DFT results

We ran PBEsol+D3(BJ) on K2InH5 (space group P4/mmm) and found that its elastic Debye temperature is 294.0 K.